Simulation summary

Ag2NiCr2Se6 [C2/m] by r2SCAN => electrons per atom (filled shells, Ag 4d) 9.8, band centre from the Fermi level (filled shells, Ag 4d) -3.95 eV, electrons per atom (filled shells, Ni 3d) 8.6, band centre from the Fermi level (filled shells, Ni 3d) -2.74 eV, electrons per atom (filled shells, Cr 3d) 4.7, band centre from the Fermi level (filled shells, Cr 3d) -2.30 eV
LaSc2Zr [P4/mmm] by r2SCAN => electrons per atom (filled shells, La 5d) 2.7, band centre from the Fermi level (filled shells, La 5d) -0.98 eV, electrons per atom (filled shells, La 4f) 0.1, band centre from the Fermi level (filled shells, La 4f) -0.53 eV, electrons per atom (filled shells, Sc 3d) 1.7, band centre from the Fermi level (filled shells, Sc 3d) -0.83 eV
K2CrH5 [P4/mmm] by r2SCAN => electrons per atom (filled shells, K 3p) 6.0, band centre from the valence band top (filled shells, K 3p) -12.55 eV, electrons per atom (filled shells, Cr 3d) 4.8, band centre from the valence band top (filled shells, Cr 3d) -0.69 eV, electrons per atom (filled shells, H 1s) 1.4, band centre from the valence band top (filled shells, H 1s) -1.50 eV
Na5GaGe2 [P21/m] by r2SCAN => electrons per atom (filled shells, Ge 4p) 3.6, band centre from the valence band top (filled shells, Ge 4p) -1.30 eV
Ba3Pd2Ag4 [C2/m] by r2SCAN => electrons per atom (filled shells, Ba 5p) 6.0, band centre from the Fermi level (filled shells, Ba 5p) -13.82 eV, electrons per atom (filled shells, Pd 4d) 9.7, band centre from the Fermi level (filled shells, Pd 4d) -2.15 eV, electrons per atom (filled shells, Ag 4d) 9.9, band centre from the Fermi level (filled shells, Ag 4d) -4.77 eV
Cs2SeI6 [Fm-3m] by r2SCAN+rVV10 => electrons per atom (filled shells, Cs 5p) 6.0, band centre from the valence band top (filled shells, Cs 5p) -7.37 eV, electrons per atom (filled shells, Se 4p) 3.6, electrons per atom (filled shells, I 5p) 5.3, band centre from the valence band top (filled shells, I 5p) -1.33 eV
La2FePtSi4 [Amm2] by r2SCAN => electrons per atom (filled shells, La 5d) 2.3, band centre from the Fermi level (filled shells, La 5d) -2.64 eV, electrons per atom (filled shells, La 4f) 0.2, band centre from the Fermi level (filled shells, La 4f) -1.98 eV, electrons per atom (filled shells, Fe 3d) 6.8, band centre from the Fermi level (filled shells, Fe 3d) -2.12 eV
LuBi2O4Cl [P4/mmm] by r2SCAN => electrons per atom (filled shells, Bi 6p) 1.4, band centre from the valence band top (filled shells, Bi 6p) -3.55 eV, electrons per atom (filled shells, O 2p) 5.0, band centre from the valence band top (filled shells, O 2p) -2.54 eV, electrons per atom (filled shells, Cl 3p) 5.6, band centre from the valence band top (filled shells, Cl 3p) -2.19 eV
Ba7SrCu7CoO24 [R3m] by r2SCAN => electrons per atom (filled shells, O 2p) 5.0, band centre from the Fermi level (filled shells, O 2p) -2.03 eV
NaH4I [Immm] by r2SCAN+rVV10 => electrons per atom (filled shells, H 1s) 1.0, band centre from the valence band top (filled shells, H 1s) -5.42 eV, electrons per atom (filled shells, I 5p) 5.8, band centre from the valence band top (filled shells, I 5p) -0.68 eV
Li3GaAs2 [Ibam] by r2SCAN => electrons per atom (filled shells, Ga 4s) 1.0, band centre from the valence band top (filled shells, Ga 4s) -7.02 eV, electrons per atom (filled shells, Ga 4p) 2.0, electrons per atom (filled shells, As 4s) 1.6, band centre from the valence band top (filled shells, As 4s) -10.13 eV, electrons per atom (filled shells, As 4p) 4.3
LaScAs2 [R-3m] by r2SCAN => electrons per atom (filled shells, As 4p) 4.0, band centre from the Fermi level (filled shells, As 4p) -2.05 eV